DFT results

reaction 5 Ti(N(CH3)2)2Cl2(g) + 22 SiHCl3(g) → Ti5Si3(s) + 19 SiCl4(g) + 10 CH3NCH2(g) + 16 H2(g) by optB88-vdW//rev-vdW-DF2 (remark: this method missed its lab check, putting depositions too far uphill) → reaction energy (electronic) 18.53 eV, Δ<sub>r</sub>G at 200 °C, p<sub>i</sub> = 1 bar for every gas 7.31 eV, Δ<sub>r</sub>G at 300 °C, p<sub>i</sub> = 1 bar for every gas 5.43 eV, Δ<sub>r</sub>G at 400 °C, p<sub>i</sub> = 1 bar for every gas 3.54 eV
Mg/Zr co-substituted wurtzite-type AlN with cation fractions x_Mg = 12.5% and x_Zr = 12.5% and the dopants fully segregated to every second cation plane normal to [0001], stress-free, Al36Mg6Zr6N48 cell, uniform polarization reversal through the layered hexagonal structure by DFT-PBEsol (remark: not checked against measurements) → energy barrier for polarization reversal 119.8 meV per formula unit, energy difference between the reversed and initial states at fixed dopant positions 0.0 meV per formula unit, half the switched polarization along c 121.5 μC/cm²
SiGe (F-43m) at 6.25% Be occupancy of the Ge site (1.5×10²¹ Be atoms per cm³), ordered alloy, periodic array of neutral dopants, at the undoped r2SCAN lattice, no spin-orbit coupling by DFT-r2SCAN (remark: not checked against measurements; the Fermi level is uncertain) → height of the valence-band maximum (VBM) above the Fermi energy 0.695 eV, ε<sub>c</sub> − ε<sub>F</sub> 1.347 eV
cristobalite-like GeSe2 (I-42d), interstitial Ni by DFT-HSE06 (remark: a lower state may be missing; less sure for a partly filled d or f shell; a charge may not be stable; the host's gap may be too narrow; this method missed its lab check) → charge-state transition level (+2/+1) referenced to the VBM 0.22 eV, charge-state transition level (+2/+1) under the CBM 2.22 eV
amorphous In-Ga oxide (In:Ga = 1:2), In atom (bonded to 4 O; to 5 O without the defect; 2.68 Å from the defect) at interstitial H (charge -1; as H on metal; nearest metals Ga at 1.8 Å, In at 2.0 Å, In at 2.7 Å, Ga at 3.2 Å and In at 3.4 Å) by HSE06 on r2SCAN geometries (remark: such values missed their lab check, which had only other elements; a learned potential made the glass; usually not the lowest form at this charge) → ¹¹⁵In nuclear quadrupole coupling constant (C_Q) 409 MHz
aluminum nitride (AlN), Sb<sub>N</sub>, charge +2, spin 1, about Cs symmetry, nucleus: N with 4 Al at 1.87 to 1.91 Å, 2.99 Å from the atom with the most spin, mean of 2 alike by DD-PBE0 on HSE06 geometries → ¹⁴N isotropic hyperfine coupling constant 9.24 MHz, axial part b of the ¹⁴N hyperfine interaction (A∥ = a<sub>iso</sub> + 2b) 3.07 MHz, e²Qq/h (¹⁴N) -0.40 MHz, net spin within the atom's Voronoi cell 0.119 electrons
amorphous Ga-Zn oxide (Ga:Zn = 2:1), O atom (bonded to 1 Ga and 3 Zn at 1.87 to 2.05 Å), defect-free, quenched sample 4 by r2SCAN with semicore states (remark: such values missed their lab check; a learned potential made the glass; the sign means little, as η is near 1) → ¹⁷O quadrupolar coupling constant C_Q 1.78 MHz
amorphous In-Ga-Zn oxide (In:Ga:Zn = 2:1:3), Ga atom (bonded to 4 O at 1.84 to 1.89 Å), defect-free, quenched sample 4 by LAK on r2SCAN geometries (remark: such values missed their lab check; a learned potential made the glass) → ⁷¹Ga quadrupole coupling C_Q (eQV_zz/h) -16.6 MHz
amorphous Hf<sub>2</sub>Si<sub>2</sub>O<sub>5</sub>N<sub>2</sub> with one added Ir atom, charge -1, Fermi level at mid-gap, mean over cells' lowest sites by PBEsol on r2SCAN geometries (remark: not checked against measurements; a learned potential made the glass) → incorporation energy with respect to bulk Ir 2.81 eV, E<sub>sol</sub> vs. isolated Ir atom -5.56 eV
corundum (alumina), C<sub>O</sub>–N<sub>O</sub>, in its lowest form at each charge by DFT-r2SCAN (remark: the spin is unsure; the supercell may bias an open shell's anisotropy; not checked against measurements) → ∂E^f/∂ε<sub>biax</sub>, (001) plane, tensile ε > 0, q = +1, E<sub>F</sub> = VBM -152 meV/%, minimum ∂E<sub>form</sub>/∂ε over orientations, uniaxial tension along [100] with lateral relaxation, charge state +1, Fermi level at E<sub>v</sub> -80 meV/%, upper limit over orientations of the formation energy vs. tensile strain slope, uniaxial stress along [100], charge +1, Fermi energy at the valence band edge -22 meV/%
clean Cu(111), band of the antisymmetric Mo-Cl stretch of Cl bonded to Cu and Mo (one mode per cell) at the reacting site after the step MoO2Cl2 → MoOCl2* + O*, 0.9 nm² cell by r2SCAN+rVV10 (remark: the product may have lower forms) → mean bond distance of the stretching bonds 2.316 angstrom, longitudinal interatomic force constant (Cartesian IFC) of the bond 10.3 eV/Å²
polar orthorhombic (Pca21) ZrO2 with Si on 3.12% of the cation sites and Ce on 3.12% of the cation sites, stress-free, one quasi-random Zr30SiCeO64 cell, uniform polarization reversal through the tetragonal structure by DFT-r2SCAN (remark: the same calculation in r2SCAN+rVV10 missed its lab check; probably an upper bound; real films switch at far lower fields) → theoretical intrinsic coercivity from the steepest slope of the polarization-reversal path, forward 4.1 MV/cm, intrinsic coercive field from max. dE/dP along the path, backward switching 7.2 MV/cm
Mo in place of one Si atom 0.7 Å below the Si/Ti-terminated TiSi(210) surface, axes b < c < a by rev-vdW-DF2 (remark: this method missed its lab check on pure metals) → substitutional energy of Mo at the Si site (μ_Mo and μ_Si from the pure solids) 2.45 eV, ΔE<sub>seg</sub> (this site minus the equivalent site at 5.0 Å depth) -0.34 eV
a shorted capacitor of wurtzite Al0.86Sc0.14N (0001) between MoSi2(110) electrodes, 8 cation planes thick, ordered alloy with zigzag chains of the rarer cation, tetragonal MoSi2 strained to fit the film, abrupt single-domain model, at the interface that the polarization points away from by r2SCAN+rVV10 (remark: not checked against measurements; the electrode is strained by up to 7.5%; an electrode reconstructed) → number of contacts per unit area between film N and electrode Si atoms 6.6 per nm², shortest N(film)–Si(electrode) distance 1.79 angstrom, average N–Si contact length (N in the film, Si in the electrode) 1.85 angstrom, number of contacts per unit area between film N and electrode Mo atoms 4.9 per nm², shortest N(film)–Mo(electrode) distance 2.29 angstrom, average N–Mo contact length (N in the film, Mo in the electrode) 2.45 angstrom
Cu-doped ZnTe (F-43m, 5.6×10²⁰ cm⁻³, 3.12% of Zn sites substituted), periodic array of neutral dopants, at the undoped r2SCAN+rVV10 lattice, no spin-orbit coupling by TASK on r2SCAN geometries (remark: the same calculation in HSE06 missed its lab check) → calculated ΔE<sub>g</sub> (undoped host, same hole density, jellium background) 0.012 eV, shift of the absorption edge to higher energy in the dopant-free host with the same number of holes in jellium 0.293 eV, hole optical effective mass (undoped host, same hole concentration, jellium background) 0.520 m₀, unscreened intraband plasma energy ħω_p of the undoped host cell charged with an equal number of holes in jellium 1.21 eV
monoclinic gallium oxide, Li<sub>Ga</sub>–S<sub>O</sub>, charge +2, at a 6-fold site of Ga and a 4-fold site of O, C1 but nearly Cs symmetry, local vibrational mode: the highest of 2 by PBEsol at r2SCAN's lattice (remark: its lab check passed, but had no case like this) → harmonic frequency 868 cm-1